First-principles data

Formula  Symmetry  Method  Average DOS within approximately ±0.2 eV of the Fermi level [states/eV per atom]  ⟨vF⟩ [10⁵ m/s]
BaLa3  R-3m, rhombohedral  r²SCAN  1.599  2.610